Relaxed structures from a DFT study of Hf on Y's site next to N on O's site in Y2O3 (Ia-3)

They can include metastable forms, forms that only their symmetry keeps from distorting, and reference structures, such as a clean host or a free molecule. Many lattices were held, and may come from another functional. Learned potentials proposed many of the starting structures, and made any amorphous part.

A supercell with the defect (1 Hf, 1 N, 47 O and 31 Y atoms), relaxed in r2SCAN:
80
Lattice="0 10.6089 0 0 0 -10.6089 -10.6089 0 0" pbc="T T T"
Y -7.963 3 -10.604
Y -0.005 5.308 -10.602
O -6.794 1.382 -9.552
O -3.82 3.926 -9.56
O -9.102 6.686 -9.552
O -1.493 9.232 -9.564
O -1.034 1.502 -9.222
O -9.561 3.817 -9.202
O -4.26 6.793 -9.233
O -6.347 9.115 -9.239
O -3.932 1.049 -9.104
O -6.678 4.265 -9.122
O -1.376 6.355 -9.106
O -9.233 9.579 -9.097
Y -5.313 2.659 -8.292
Y -10.605 7.956 -8.288
Y -7.609 0.004 -7.958
Y -2.298 -0.001 -7.955
Y -2.985 5.302 -7.958
Y -8.293 5.294 -7.95
Y -10.595 2.642 -7.597
Y -5.303 7.954 -7.619
O -9.157 1.094 -6.756
O -1.343 4.258 -6.795
O -6.681 6.348 -6.808
O -3.929 9.567 -6.81
O -4.242 3.799 -6.685
O -9.564 6.758 -6.671
O -1.036 9.117 -6.681
O -6.436 1.557 -6.627
O -1.487 1.38 -6.355
O -6.799 9.232 -6.356
O -9.024 3.847 -6.279
O -3.814 6.671 -6.346
Y -10.579 0.042 -5.271
Y -5.305 0.004 -5.322
Hf -8.01 2.281 -5.27
Y -2.644 2.992 -5.3
Y -10.596 5.276 -5.267
Y -5.317 5.282 -5.331
Y -7.959 7.606 -5.302
Y -2.64 8.302 -5.309
O -3.814 1.375 -4.269
O -6.879 3.836 -4.346
O -1.485 6.679 -4.266
O -9.11 9.219 -4.257
N -9.458 1.615 -4.004
O -6.704 1.077 -3.903
O -1.093 3.833 -3.908
O -6.351 6.755 -3.937
O -4.274 9.121 -3.941
O -3.968 4.259 -3.81
O -9.229 6.342 -3.802
O -1.377 9.566 -3.809
Y -5.316 2.638 -3.019
Y -10.606 7.963 -2.995
Y -8.31 0.044 -2.68
Y -2.993 0.002 -2.655
Y -7.626 5.275 -2.664
Y -2.323 5.308 -2.647
Y -10.585 2.657 -2.33
Y -5.315 7.957 -2.322
O -1.38 1.05 -1.495
O -9.232 4.278 -1.468
O -3.941 6.359 -1.496
O -6.671 9.582 -1.512
O -4.27 1.501 -1.389
O -6.356 3.802 -1.403
O -1.049 6.803 -1.376
O -9.566 9.126 -1.379
O -6.817 6.678 -1.062
O -3.809 9.234 -1.051
O -9.113 1.382 -1.016
O -1.511 3.946 -1.027
Y -5.303 0.002 -0.005
Y 0 0.005 -0.006
Y -2.649 2.313 -0.002
Y -5.307 5.306 -0.01
Y -2.653 7.618 0
Y -7.96 8.308 -0.013

A supercell with the defect (1 Hf, 1 N, 47 O and 31 Y atoms), relaxed in HSE06:
80
Lattice="0 10.6089 0 0 0 -10.6089 -10.6089 0 0" pbc="T T T"
Y -7.963 3.002 -10.605
Y -0.007 5.308 -10.603
O -6.79 1.383 -9.551
O -3.824 3.927 -9.56
O -9.107 6.687 -9.553
O -1.489 9.232 -9.563
O -1.037 1.501 -9.223
O -9.56 3.818 -9.202
O -4.259 6.791 -9.232
O -6.349 9.119 -9.238
O -3.93 1.052 -9.108
O -6.68 4.264 -9.125
O -1.378 6.357 -9.108
O -9.231 9.577 -9.099
Y -5.313 2.66 -8.297
Y -10.605 7.956 -8.292
Y -7.605 0.004 -7.957
Y -2.295 0 -7.955
Y -8.296 5.295 -7.952
Y -2.99 5.303 -7.958
Y -10.596 2.642 -7.594
Y -5.303 7.954 -7.616
O -9.157 1.091 -6.753
O -1.345 4.257 -6.792
O -6.683 6.35 -6.806
O -3.927 9.565 -6.808
O -4.243 3.802 -6.686
O -9.561 6.754 -6.672
O -1.04 9.118 -6.683
O -6.431 1.551 -6.632
O -1.482 1.381 -6.356
O -6.793 9.231 -6.356
O -9.026 3.842 -6.284
O -3.82 6.671 -6.348
Y -10.58 0.042 -5.27
Y -5.304 0.004 -5.322
Hf -8.013 2.276 -5.267
Y -2.644 2.996 -5.3
Y -10.597 5.278 -5.267
Y -5.318 5.283 -5.331
Y -7.96 7.604 -5.302
Y -2.64 8.305 -5.309
O -3.815 1.376 -4.267
O -6.881 3.831 -4.337
O -1.481 6.68 -4.264
O -9.114 9.218 -4.257
N -9.455 1.611 -4.003
O -6.702 1.075 -3.907
O -1.092 3.838 -3.909
O -6.354 6.751 -3.936
O -4.271 9.122 -3.939
O -3.968 4.257 -3.814
O -9.229 6.345 -3.804
O -1.379 9.564 -3.811
Y -5.315 2.638 -3.022
Y -10.606 7.964 -2.997
Y -8.312 0.044 -2.682
Y -2.995 0.002 -2.654
Y -7.625 5.277 -2.66
Y -2.319 5.309 -2.647
Y -10.583 2.657 -2.329
Y -5.314 7.957 -2.318
O -1.381 1.051 -1.492
O -9.232 4.276 -1.465
O -3.938 6.36 -1.493
O -6.671 9.579 -1.509
O -4.268 1.498 -1.389
O -6.357 3.806 -1.402
O -1.051 6.802 -1.376
O -9.565 9.128 -1.378
O -6.813 6.68 -1.061
O -3.812 9.233 -1.052
O -9.116 1.383 -1.021
O -1.51 3.947 -1.03
Y -5.303 0.002 -0.005
Y 0.001 0.007 -0.006
Y -2.649 2.311 -0.003
Y -5.307 5.307 -0.01
Y -2.653 7.616 0
Y -7.96 8.312 -0.012

A supercell with the defect (1 Hf, 1 N, 47 O and 31 Y atoms), relaxed in PBEsol:
80
Lattice="0 10.6089 0 0 0 -10.6089 -10.6089 0 0" pbc="T T T"
Y -7.962 3.005 -10.605
Y -0.006 5.307 -10.603
O -3.827 3.924 -9.558
O -9.11 6.687 -9.551
O -1.485 9.229 -9.562
O -6.786 1.384 -9.549
O -1.037 1.496 -9.221
O -9.558 3.821 -9.202
O -4.257 6.786 -9.23
O -6.349 9.122 -9.236
O -3.928 1.052 -9.113
O -6.681 4.262 -9.127
O -1.379 6.357 -9.113
O -9.229 9.576 -9.105
Y -5.312 2.659 -8.299
Y -10.605 7.956 -8.295
Y -7.602 0.004 -7.958
Y -2.292 -0.001 -7.955
Y -8.299 5.296 -7.952
Y -2.993 5.302 -7.958
Y -10.596 2.643 -7.592
Y -5.303 7.954 -7.612
O -9.158 1.095 -6.754
O -1.346 4.256 -6.789
O -6.684 6.352 -6.802
O -3.926 9.565 -6.802
O -4.242 3.805 -6.687
O -9.561 6.754 -6.673
O -1.041 9.122 -6.685
O -6.434 1.546 -6.631
O -1.48 1.383 -6.358
O -6.79 9.23 -6.357
O -9.03 3.847 -6.283
O -3.823 6.673 -6.348
Y -10.58 0.043 -5.27
Y -5.304 0.003 -5.321
Hf -8.01 2.276 -5.271
Y -2.645 2.999 -5.3
Y -10.596 5.278 -5.267
Y -5.318 5.284 -5.33
Y -7.96 7.601 -5.302
Y -2.64 8.308 -5.309
O -3.82 1.377 -4.267
O -6.876 3.838 -4.339
O -1.477 6.68 -4.263
O -9.118 9.219 -4.257
N -9.46 1.604 -4
O -6.705 1.08 -3.904
O -1.095 3.838 -3.908
O -6.354 6.753 -3.935
O -4.27 9.126 -3.938
O -3.967 4.257 -3.817
O -9.227 6.346 -3.809
O -1.38 9.563 -3.816
Y -5.315 2.639 -3.024
Y -10.606 7.964 -3.002
Y -8.316 0.044 -2.681
Y -2.999 0.001 -2.655
Y -7.621 5.277 -2.662
Y -2.316 5.308 -2.646
Y -10.585 2.655 -2.325
Y -5.314 7.957 -2.314
O -1.383 1.05 -1.488
O -9.23 4.274 -1.465
O -3.937 6.361 -1.488
O -6.673 9.578 -1.503
O -4.267 1.494 -1.391
O -6.358 3.809 -1.403
O -1.051 6.796 -1.378
O -9.563 9.131 -1.381
O -6.808 6.68 -1.063
O -3.816 9.231 -1.053
O -9.12 1.385 -1.022
O -1.505 3.944 -1.03
Y -5.303 0.002 -0.005
Y 0.001 0.005 -0.007
Y -2.649 2.306 -0.002
Y -5.307 5.306 -0.009
Y -2.652 7.612 0
Y -7.959 8.314 -0.012

A supercell with the defect (1 Hf, 1 N, 47 O and 31 Y atoms), relaxed in RPBE:
80
Lattice="0 10.6089 0 0 0 -10.6089 -10.6089 0 0" pbc="T T T"
Y -7.962 2.999 -10.605
Y -0.006 5.307 -10.604
O -6.799 1.379 -9.556
O -3.815 3.929 -9.565
O -9.097 6.684 -9.558
O -1.498 9.234 -9.569
O -1.031 1.508 -9.227
O -9.565 3.81 -9.208
O -4.264 6.798 -9.235
O -6.343 9.108 -9.242
O -3.934 1.045 -9.098
O -6.676 4.269 -9.114
O -1.374 6.351 -9.1
O -9.235 9.583 -9.091
Y -5.313 2.658 -8.293
Y -10.605 7.956 -8.288
Y -7.609 0.002 -7.959
Y -2.298 -0.001 -7.955
Y -8.294 5.297 -7.953
Y -2.986 5.302 -7.958
Y -10.598 2.642 -7.6
Y -5.303 7.954 -7.619
O -9.166 1.087 -6.768
O -1.341 4.264 -6.802
O -6.679 6.345 -6.815
O -3.931 9.571 -6.816
O -4.248 3.792 -6.682
O -9.569 6.766 -6.669
O -1.033 9.111 -6.679
O -6.426 1.559 -6.628
O -1.494 1.379 -6.351
O -6.803 9.234 -6.351
O -9.021 3.856 -6.282
O -3.809 6.668 -6.341
Y -10.581 0.045 -5.267
Y -5.302 0.003 -5.322
Hf -8.01 2.282 -5.269
Y -2.645 2.993 -5.301
Y -10.596 5.277 -5.268
Y -5.317 5.285 -5.33
Y -7.96 7.608 -5.303
Y -2.639 8.302 -5.31
O -3.806 1.372 -4.273
O -6.883 3.846 -4.341
O -1.49 6.675 -4.271
O -9.106 9.222 -4.264
N -9.467 1.614 -4.001
O -6.697 1.07 -3.888
O -1.089 3.826 -3.912
O -6.347 6.766 -3.939
O -4.277 9.112 -3.944
O -3.971 4.265 -3.803
O -9.231 6.339 -3.796
O -1.376 9.569 -3.802
Y -5.313 2.639 -3.015
Y -10.606 7.963 -2.996
Y -8.312 0.044 -2.681
Y -2.992 0.001 -2.654
Y -7.624 5.277 -2.661
Y -2.322 5.308 -2.647
Y -10.584 2.654 -2.332
Y -5.315 7.958 -2.321
O -1.377 1.045 -1.502
O -9.235 4.281 -1.477
O -3.942 6.355 -1.502
O -6.669 9.587 -1.518
O -4.273 1.506 -1.385
O -6.351 3.796 -1.397
O -1.045 6.81 -1.374
O -9.571 9.118 -1.376
O -6.821 6.676 -1.056
O -9.107 1.379 -1.014
O -1.518 3.949 -1.023
O -3.803 9.236 -1.046
Y -5.303 0.002 -0.005
Y 0 0.004 -0.007
Y -2.649 2.313 -0.002
Y -5.307 5.306 -0.009
Y -2.653 7.618 0
Y -7.96 8.308 -0.013
